DFT results

r2SCAN run on Mn at the Σ13 (320)[001] symmetric tilt grain boundary in fcc Cu, substituting for Cu 2.7 Å from the boundary plane, one solute atom per 0.69 nm² (remark: this method missed its lab check) finished: energy of the segregated solute minus that of the solute on a substitutional site in bulk Cu = -0.06 eV